Computed values

PBE+D3(BJ) run on WVS4 (#187) finished: near-Fermi-level density of states (DOS, window half-width ≈ 0.4 eV) = 0.295 states/eV per atom, spin polarisation near the Fermi level = -19.39 %, maximum site-projected spin moment = 0.694 Bohr magnetons
DFT-PBE run on Ru (Fm-3m) finished: near-Fermi-level density of states (DOS, window half-width ≈ 0.4 eV) = 1.012 states/eV per atom
DFT-r2SCAN run on Al2Pd3 (#139), neutral Pd monovacancy (VPd) (14-fold site), 25-atom host supercell finished: near-Fermi-level density of states (DOS, window half-width ≈ 0.4 eV) = 0.321 states/eV per atom
DFT (LDA) run on ordered KBa1.5Sr0.5Ca (#160) finished: near-Fermi-level density of states (DOS, window half-width ≈ 0.4 eV) = 1.462 states/eV per atom